{"compound": "α-vanadia", "space_group": "No. 59", "system": "wavelength: 248, thickness: 2000, diameter: 80, bias: 5, gap: HSE06, bands: semilocal", "method": "a photodiode's simulation (drift-diffusion, with HSE06's gap and AMSET on r²SCAN's bands)", "quantum efficiency at a wavelength of 248 nm [%]": 100}